Simulation summary

amorphous ternary oxide containing gallium and zinc in a mole ratio of 5 to 1, O atom (bonded to 3 Ga; 2.81 Å from the defect) at an O vacancy holding one H (charge +1; as H on metal; the missing O was bonded to 3 Ga; nearest metals Ga at 1.8 Å, Ga at 2.0 Å, Ga at 2.0 Å, Zn at 3.2 Å and Ga at 3.4 Å) by HSE06 on r²SCAN geometries (remark: such values missed their lab check; a learned potential made the glass; includes a lasting rearrangement of the glass) → ¹⁷O quadrupole coupling C_Q (eQV_zz/h) 5.38 MHz
hydroxylated (101) surface of α-cristobalite SiO<sub>2</sub>, 4.9 OH nm⁻², all single silanols, reaction O-MoCl4* + SiH4 → O-MoHCl3* + SiH3Cl (ligand swap with a co-reactant; following O-H* + MoCl5 → O-MoCl4* + HCl; the grafted Mo is bonded to one O of the surface), in-plane supercell area 1.63 nm² by HSE06-D3(BJ)//r²SCAN+rVV10 with a CCSD(T) cluster correction (remark: not checked against measurements) → activation barrier relative to the adsorbed state 0.65 eV, apparent barrier referenced to separated reactants 0.47 eV, reverse activation energy from the adsorbed products 1.00 eV, overall energy barrier including desorption (largest rise from any state to a later one) 0.65 eV
reaction 7 Al(CH3CH(CH2)CH3)3(g) + TiBr4(g) → Al3Ti(s) + 4 Al(CH3CH(CH2)CH3)2Br(g) + 13 CH3C(CH2)CH3(g) + 13/2 H2(g) by ωB97M(2) with measured sublimation enthalpies and rev-vdW-DF2's formation energy of the solid (remark: the same calculation in ωB97M-V missed its lab check) → ΔH<sub>r</sub> at 298 K 6.71 eV
product-side complex on the gas-phase ligand-exchange pathway from TiCl<sub>4</sub> + Al(C<sub>2</sub>H<sub>5</sub>)<sub>3</sub> to Ti(C<sub>2</sub>H<sub>5</sub>)Cl<sub>3</sub> + Al(C<sub>2</sub>H<sub>5</sub>)<sub>2</sub>Cl, total electron spin 0 by PBE0-D3(BJ)//ωB97X-D3(BJ) (remark: not checked against measurements) → H<sub>rel</sub> (298 K, separated reactants as zero) -101.2 kJ/mol